Simulation summary

| Crystal | Case | Method | Remark | Bond distance of the new Ru-H bond in the final state [angstrom] |
|---|---|---|---|---|
| amorphous TiO2 with 4.1 OH per nm², carrying the product of O-H* + RuCpEt(CO)2 → O-Ru(C5H5)(CO)2* + C2H6 | reaction Ru(C5H5)(CO)2* + H2 → RuH(CO)2* + CpH, 1.46 nm² cell | r2SCAN+rVV10 | one patch of a glass that a learned potential made | 1.64 |
| amorphous MoO3 with 4.1 OH per nm² (a model of molybdenum's native oxide), carrying the product of O-H* + Ru(C6H6)(chd) → O-Ru(C6H6)(chd·H)* | reaction Ru(C6H6)(chd·H)* + H2 → RuH(C6H6)* + chd·H2, slab cell with a surface area of 1.46 nm² | r2SCAN+rVV10 | one patch of a glass that a learned potential made; the precursor's own reaction is doubtful | 1.54 |
| O-Ru(cymene)(chd·H)*-decorated amorphous HfO2 (6.7 OH per nm²), made by O-H* + Ru(cymene)(chd) → O-Ru(cymene)(chd·H)* | reaction Ru(cymene)(chd·H)* + H2 → RuH(cymene)* + chd·H2, slab cell with a surface area of 1.19 nm² | r2SCAN+rVV10 | one patch of a glass that a learned potential made | 1.59 |
| AlN(0001), with NH2 on three in four of the top Al atoms and NH3 on the rest, carrying the product of N-H* + Ru(acac)3 → N-Ru(acac)2* + Hacac | reaction Ru(acac)2* + H2 → RuH(acac)* + Hacac, 1.00 nm² cell | r2SCAN+rVV10 | the polar slab has an unscreened field; the precursor's own reaction is doubtful | 1.56 |